Calculated properties

* rock-salt mercury telluride in No. 225: r2SCAN+rVV10 bulk modulus 59 GPa [observed: HgTe (zincblende, F-43m): bulk modulus = 43 GPa]
* O6ScTa3 in No. 148, (21-31)-oriented surface: r2SCAN meta-GGA surface energy γ 1.09 J/m2
* GdO6Y3 in No. 206: r2SCAN meta-GGA heat of formation -3.83 eV per atom
* GeIY in No. 164: r2SCAN meta-GGA ρ 5.21 g/cm³, energy relative to competing phases 94 meV/atom, E_coh 4.20 eV per atom, density of states at the Fermi level 0.33 per eV per atom